Task: estimate the RPBE//rev-vdW-DF2 result for the reaction CH3OH* + Cl* → CH3O* + HCl* on the Mo(111) surface (remark: freeing the products takes more than this barrier; a lower minimum lies just before the saddle; no saddle was found on the path; a reactant or product has no intact minimum).
Answer: E_max(proposed path) − ΣE(separately adsorbed reactants) 1.18 eV